Computed values

[r2SCAN+rVV10] single Kr atom on free-standing monolayer hexagonal BN with a one-ring nanopore of six missing atoms, rimmed by 6 atoms each with one H, permeation TS: hole widening, mean in-plane move of the nearest H atoms away from the penetrating species = 0.23 angstrom